amorphous mixed oxide of indium, gallium and zinc in the atomic proportions 10:1:1, O atom (bonded to 3 In and 1 Zn at 1.92 to 2.19 Å), quenched structure 4, no defects by LAK on r2SCAN geometries (remark: such values missed their lab check; a learned potential made the glass; the sign means little, as η is near 1) => electric quadrupole coupling constant C_Q of the O-17 nucleus 2.43 MHz